Calculated properties

- α-cristobalite SiO2(101) with a single-silanol density of 4.9 nm⁻², band of the Si-O stretch of OH bonded to Si (3 modes per cell) at the reacting site after the step Si-O-H* + HfCl4 → Si-O-HfCl3* + HCl (earlier: SiCl4 binds at O-H and loses Cl as HCl, then H2O replaces the grafted group's Cl with OH, releasing HCl (three times)), cell area 1.6 nm²: DFT (PBEsol) (remark: such values missed their lab check in r2SCAN+rVV10; the product may have lower forms) intensity-weighted band center in the harmonic approximation 899 cm⁻¹